Simulation summary

We ran PBE on Ga1 N3 Sc2 (Immm, #71) and found that its volume per atom is 11.0 Å^3/atom. We ran MACE-MPA-0 (machine-learned potential) on Ga1 In1 S3 (R3c, #161) (remark: without LO-TO splitting) and found that its highest phonon wavenumber at q = 0 (without LO–TO splitting) is 327 cm^-1.